DFT results

CoAl (#221), under equibiaxial tensile strain in the (111) plane, relaxed along the normal by r2SCAN (remark: run without spin, though a magnetic state lies lower at the highest stress) -> lowest phonon frequency (over a small supercell's wavevectors without the translations, negative if imaginary, at 16% biaxial strain) 1.81 THz
AuAl2 (Fm-3m), fluorite-type structure, in shear on (111) along [11-2], other stresses relaxed by r2SCAN (remark: past the first instability in r2SCAN) -> lowest phonon frequency (over a small supercell's wavevectors without the translations, negative if imaginary, at 21% shear strain) 1.12 THz
W5Si3 (#140), structure type W5Si3, shear plane (110), shear direction [001], other σij = 0 by r2SCAN -> lowest phonon frequency (of the zone-centre optical modes, negative if imaginary, at 24.5% shear strain) 0.83 THz
Pt (Fm-3m), in tension along [111], other stresses relaxed by r2SCAN (remark: a lower, probably false magnetic state was set aside) -> lowest phonon frequency (over a small supercell's wavevectors without the translations, negative if imaginary, at 2.5% tensile strain) 1.83 THz
Ru (#225), compressive loading in the [100] direction, uniaxial stress state by r2SCAN (remark: run without spin, though a magnetic state lies lower at the highest stress; past the first instability in r2SCAN) -> lowest phonon frequency (over a small supercell's wavevectors without the translations, negative if imaginary, at 10% compressive strain) -2.48 THz, lowest phonon frequency (over a small supercell's wavevectors without the translations, negative if imaginary, at 12% compressive strain) -4.05 THz, lowest phonon frequency (over a small supercell's wavevectors without the translations, negative if imaginary, at 14% compressive strain) -5.50 THz
VC (Fm-3m), in tension along [111], other stresses relaxed by r2SCAN (remark: run without spin, though a magnetic state lies lower at the highest stress; past the first instability in r2SCAN) -> lowest phonon frequency (over a small supercell's wavevectors without the translations, negative if imaginary, at 10% tensile strain) -1.13 THz, lowest phonon frequency (over a small supercell's wavevectors without the translations, negative if imaginary, at 17.5% tensile strain) -4.88 THz, lowest phonon frequency (over a small supercell's wavevectors without the translations, negative if imaginary, at 27.5% tensile strain) -5.98 THz
RuSi (Pm-3m), under a constant hydrostatic tension of 2 GPa, in tension along [100], other stresses relaxed, stress and strain counted from the hydrostatic state by r2SCAN -> lowest phonon frequency (over a small supercell's wavevectors without the translations, negative if imaginary, at 5% tensile strain) 2.87 THz, lowest phonon frequency (over a small supercell's wavevectors without the translations, negative if imaginary, at 7.5% tensile strain) 1.53 THz